According to DFT-PBEsol, the (10-10) surface plane of ordered PbSnSe0.5Te1.5 (space group R-3m, rhombohedral) (t_film = 3.8 Å) has a mean distance to the nearest neighbour of 2.890 Å, a distance between the film's outermost nuclei of 2.919 Å and a shortest distance between two atoms of 2.653 Å. At the DFT-r2SCAN level, the (100) surface plane of PbFCl-type gadolinium oxide chloride (t_film = 7.8 Å) shows an electron affinity of 2.02 eV. According to TM, a neutral Au-site vacancy in AuCa4Zn (space group P4/mmm, tetragonal) (simulation box of 24 atoms) has a density of states within about 0.4 eV of the Fermi level of 0.845 states/eV per atom. At the LC-ωPBE level, HfO5Y2 (space group C2/c, monoclinic) shows a computed widest gap near the Fermi level of 11.65 eV and a computed gap between filled and empty levels of 11.65 eV. According to DFT-HSE06, a Mo-for-Mg substitution in chalcopyrite magnesium silicon diphosphide (space group I-42d, tetragonal) (25% Mo-doped) has a computed gap between filled and empty levels of 0.623 eV. At the rVV10 level, an Al-for-Mn substitution in manganese ditelluride (space group P-3m1, trigonal) (on 1 of 9 sublattice sites) shows a density of states within about 0.4 eV of the Fermi level of 0.584 states/eV per atom, a spin polarisation near the Fermi level of 6.27 %, a net spin moment of the cell of 24.1 μB and a largest spin moment on one atom of 3.279 μB. According to DFT-HSE06, a Cl-for-Se substitution in NpOSe (space group P4/nmm, tetragonal) (on 1 of 8 sublattice sites) (remark: doubtful: it includes the strain energy of another functional's geometry) has a substitution energy of -5.31 eV. At the MACE-MPA-0 (machine-learned potential) level, a S-for-Se substitution in BiSe3Te4Y8 (space group R-3m, rhombohedral) (on 1 of 6 sublattice sites) shows a substitution energy of -0.41 eV. According to DFT (LDA), the (110) surface of alpha-ZrSi (space group Pnma) (8.3 Å film) has a work function of 4.16 eV. According to DFT-r2SCAN, the (11-20) surface of CsClF6 (space group R-3) (15.8 Å film) has an electron affinity of 4.59 eV. At the DFT-PBEsol level, the (10-10) surface of AlSiO3 (space group P-31m) (8.2 Å film) shows a surface energy of 1.46 J/m². According to GAM, a (010)-cut slab of AuSe3SrY (around 8 Å in thickness, indices relative to the ordered structure's axes, outermost Se exchanged for Te) has an electron affinity of 3.79 eV.